Computed values

Calculations on the reaction N-H* + Ti(OMe)4 → N-Ti(OMe)3* + MeOH (first ligand exchange) on β-Si3N4(0001) with 6.0 NH2 and 6.0 NH per nm² (1.50 nm² cell) with transition-state theory on rev-vdW-DF2//r2SCAN+rVV10 (remark: r2SCAN+rVV10 missed its lab check on barriers; the products lie above the transition state) yield a log10 of the rate constant of crossing the barrier in s⁻¹ (from the adsorbed state, 100 °C) of 6.1, a log10 of the rate constant of crossing the barrier in s⁻¹ (from the adsorbed state, 200 °C) of 7.6, a log10 of the rate constant of crossing the barrier in s⁻¹ (from the adsorbed state, 300 °C) of 8.6 and a log10 of the rate constant of crossing the barrier in s⁻¹ (from the adsorbed state, 400 °C) of 9.3.
With transition-state theory on HSE06-D3(BJ)//r2SCAN+rVV10, we obtain for the reaction O-H* + AlMe3 → O-AlMe2* + CH4 (first ligand exchange) on α-quartz SiO<sub>2</sub>(0001), geminal silanol coverage 9.7 nm⁻² (1.44 nm² cell) (remark: r2SCAN+rVV10 missed its lab check on barriers) a log10 of the rate constant of crossing the barrier in s⁻¹ (from the adsorbed state, 300 °C) of 7.7 and a log10 of the rate constant of crossing the barrier in s⁻¹ (from the adsorbed state, 400 °C) of 8.4.
Calculations on the etch step (*Ge)2(*GeH)Ge(OH) + HF(g) + H2O(g) → (*Ge)2GeF(OH) + *GeH2 + H2O(g) (HF breaking the Ge-Ge dimer bond, with H2O as the proton's relay) on Ge(100)-(2×1) surface with one OH and one H per dimer (all OH on the same side of the dimer row) (at the Ge that starts bonded to O at 1.80, Ge at 2.44, Ge at 2.45 and Ge at 2.51 Å, whose 2.51 Å bond breaks, 1.28 nm² cell) with transition-state theory on r2SCAN+rVV10 (remark: this method missed its lab check on barriers; a higher saddle may lie on the way) yield a log10 of the rate constant of crossing the barrier in s⁻¹ (from the adsorbed state, 25 °C) of -20.9, a log10 of the rate constant of crossing the barrier in s⁻¹ (from the adsorbed state, 250 °C) of -6.0 and a log10 of the rate constant of crossing the barrier in s⁻¹ (from the adsorbed state, 600 °C) of 1.9.